{"formula": "amorphous HfO2 on an amorphous InGa3Zn2O8 substrate", "case": "O vacancy with added 2 H (charge +4; 6.2 Å into the amorphous InGa3Zn2O8 from the interface; nearest its centre are O at 1.4 Å, H at 1.6 Å and H at 2.2 Å) in a stack", "xc": "PBEsol on HSE06 geometries", "remark": "atoms' shifts narrowly missed their lab check; one small model of the interface; includes a wider rearrangement of the stack; atoms move off their sites; the passivant doesn't stay bonded at the defect", "O 1s ΔBE due to the defect (initial state, single atom, r = 1.4 Å from the defect centre) [eV]": 0.73, "O 1s ΔBE due to the defect (initial state, single atom, r = 2.4 Å from the defect centre) [eV]": 0.64, "Ga 2p ΔBE due to the defect (initial state, single atom, r = 2.5 Å from the defect centre) [eV]": 0.46, "Ga 2p ΔBE due to the defect (initial state, single atom, r = 2.6 Å from the defect centre) [eV]": 0.98, "O 1s ΔBE due to the defect (initial state, single atom, r = 2.6 Å from the defect centre) [eV]": 1.02, "Zn 2p ΔBE due to the defect (initial state, single atom, r = 2.7 Å from the defect centre) [eV]": 0.48}
{"formula": "single-layer MoS2 with an amorphous HfO2 overlayer", "case": "Cl on S's site with added H (charge +1; spin moment 1 μB; 0.6 Å into the monolayer MoS2 from the interface; nearest its centre are Cl at 1.4 Å, H at 1.4 Å and O at 1.9 Å) in a stack", "xc": "PBEsol on HSE06+D3(BJ) geometries", "remark": "atoms' shifts narrowly missed their lab check; one small model of the interface", "O 1s ΔBE due to the defect (initial state, single atom, r = 1.9 Å from the defect centre) [eV]": 1.68, "S 2p ΔBE due to the defect (initial state, single atom, r = 2.2 Å from the defect centre) [eV]": 0.35, "S 2p ΔBE due to the defect (initial state, single atom, r = 2.7 Å from the defect centre) [eV]": 0.20, "Mo 3d ΔBE due to the defect (initial state, single atom, r = 2.8 Å from the defect centre) [eV]": 0.27, "Hf 4f ΔBE due to the defect (initial state, single atom, r = 3.1 Å from the defect centre) [eV]": 0.53, "Mo 3d ΔBE due to the defect (initial state, single atom, r = 3.2 Å from the defect centre) [eV]": 0.26}
{"formula": "amorphous SiO2 layer between (001)-oriented TaN electrodes with an additional 4.0 oxygen atoms per square nanometre", "case": "O vacancy (3.9 Å into the amorphous SiO2 from the electrode's outer plane; nearest its centre are Si at 1.2 Å, Si at 1.5 Å and O at 2.4 Å) in a stack", "xc": "PBEsol on r2SCAN geometries", "remark": "atoms' shifts narrowly missed their lab check; one small model of the interface", "O 1s ΔBE due to the defect (initial state, single atom, r = 3.8 Å from the defect centre) [eV]": -0.04, "initial-state Si 2p core-level shift (CLS) in binding energy due to the defect for a single atom at 4.0 Å from its centre (lower in value of 2 inequivalent sites there) [eV]": -0.04, "defect-induced initial-state Si 2p binding-energy shift for one atom 4.0 Å from the defect center (higher-valued of 2 site types at that distance) [eV]": 0.03, "O 1s ΔBE due to the defect (initial state, single atom, r = 4.0 Å from the defect centre) [eV]": 0.02}
{"formula": "Ge(001)–GeO2 interface model 2", "case": "Ge dangling bond (backed by two O and one Ge) with added F (charge 0; 1.7 Å into the amorphous GeO2 from the interface; nearest its centre are F at 0.9 Å, Ge at 0.9 Å and O at 2.1 Å) in a stack", "xc": "PBEsol on HSE06 geometries", "remark": "atoms' shifts narrowly missed their lab check; one small model of the interface", "initial-state O 1s core-level shift (CLS) in binding energy due to the defect for a single atom at 3.3 Å from its centre (lower in value of 2 inequivalent sites there) [eV]": -0.15, "defect-induced initial-state O 1s binding-energy shift for one atom 3.3 Å from the defect center (higher-valued of 2 site types at that distance) [eV]": -0.03, "O 1s ΔBE due to the defect (initial state, single atom, r = 3.4 Å from the defect centre) [eV]": 0.02, "defect-induced O 1s core-level binding energy shift (initial-state approximation, mean of 2 atoms at 3.5 Å from the defect centre) [eV]": -0.10, "Ge 2p ΔBE due to the defect (initial state, single atom, r = 3.5 Å from the defect centre) [eV]": -0.10, "initial-state O 1s core-level shift (CLS) in binding energy due to the defect for a single atom at 3.7 Å from its centre (lower in value of 2 inequivalent sites there) [eV]": -0.16}
{"formula": "Si(001) with an overlayer of HfSiO4", "case": "O vacancy (charge +2; 2.8 Å into the amorphous HfSiO4 from the interface; nearest its centre are O at 1.9 Å, Hf at 2.2 Å and O at 2.7 Å) in a stack", "xc": "PBEsol on HSE06 geometries", "remark": "atoms' shifts narrowly missed their lab check; one small model of the interface", "O 1s ΔBE due to the defect (initial state, single atom, r = 3.2 Å from the defect centre) [eV]": 0.79, "O 1s ΔBE due to the defect (initial state, single atom, r = 3.3 Å from the defect centre) [eV]": -0.13, "Si 2p ΔBE due to the defect (initial state, single atom, r = 3.4 Å from the defect centre) [eV]": 1.02, "O 1s ΔBE due to the defect (initial state, single atom, r = 3.4 Å from the defect centre) [eV]": 0.64, "initial-state O 1s core-level shift (CLS) in binding energy due to the defect for a single atom at 3.5 Å from its centre (lower in value of 2 inequivalent sites there) [eV]": 0.37, "defect-induced initial-state O 1s binding-energy shift for one atom 3.5 Å from the defect center (higher-valued of 2 site types at that distance) [eV]": 1.12}
{"formula": "Al2O3 film on a cation-terminated (001) In0.5Ga0.5As substrate", "case": "O vacancy (charge 0; at the interface; nearest its centre are O at 1.4 Å, Al at 1.8 Å and Ga at 1.9 Å) in a stack", "xc": "PBEsol on HSE06 geometries", "remark": "atoms' shifts narrowly missed their lab check; one small model of the interface; the alloy is an ordered stand-in; includes a wider rearrangement of the stack; its carriers may lie in a trap of the stack's own; atoms move off their sites", "O 1s ΔBE due to the defect (initial state, single atom, r = 1.4 Å from the defect centre) [eV]": 0.83, "Al 2p ΔBE due to the defect (initial state, single atom, r = 1.8 Å from the defect centre) [eV]": 0.60, "Ga 2p ΔBE due to the defect (initial state, single atom, r = 1.9 Å from the defect centre) [eV]": -0.11, "O 1s ΔBE due to the defect (initial state, single atom, r = 2.3 Å from the defect centre) [eV]": 0.99, "In 3d ΔBE due to the defect (initial state, single atom, r = 3.1 Å from the defect centre) [eV]": 0.26, "O 1s ΔBE due to the defect (initial state, single atom, r = 3.2 Å from the defect centre) [eV]": 0.49}
{"formula": "amorphous HfO2 on an amorphous InGaZn4O7 substrate", "case": "interstitial H (charge +1; 1.8 Å into the amorphous HfO2 from the interface; nearest its centre are H at 0.0 Å, O at 1.0 Å and O at 1.7 Å) in a stack", "xc": "PBEsol on HSE06 geometries", "remark": "atoms' shifts narrowly missed their lab check; one small model of the interface", "O 1s ΔBE due to the defect (initial state, single atom, r = 1.0 Å from the defect centre) [eV]": 1.28, "O 1s ΔBE due to the defect (initial state, single atom, r = 1.7 Å from the defect centre) [eV]": 0.41, "O 1s ΔBE due to the defect (initial state, single atom, r = 2.4 Å from the defect centre) [eV]": 0.06, "Hf 4f ΔBE due to the defect (initial state, single atom, r = 2.4 Å from the defect centre) [eV]": 0.18, "O 1s ΔBE due to the defect (initial state, single atom, r = 2.6 Å from the defect centre) [eV]": 0.15, "initial-state Hf 4f core-level shift (CLS) in binding energy due to the defect for a single atom at 2.6 Å from its centre (lower in value of 2 inequivalent sites there) [eV]": 0.21}